W (Pm-3n), Fe on W's site, the lowest of the inequivalent sites
functional: optB86b-vdW on r²SCAN geometries
local magnetic moment on Fe: 1.49 Bohr magnetons